Formula & Space group & Method & Calculated direct band gap [eV] & Calculated Eg^SOC [eV] & experiment \\
\hline
SnO2 & I4/m, #87 & r²SCAN & 2.82 & 2.62 & SnO2 (P42/mnm): band gap 3.5 eV (n-type electrode); SnO2 (rutile, P42/mnm): band gap 3.7 eV (0 K) \\